formula & symmetry & case & theory & result \\
\hline
TlNiTm$_4$ & No. 216 & (111) surface, spin-restricted & r2SCAN & specific surface energy 1.11 J/m2 \\
Hg$_2$PbO$_4$ & No. 55 & - & HSE06 & theoretical smallest direct gap 0.31 eV; theoretical band gap in the presence of spin-orbit coupling 0.34 eV \\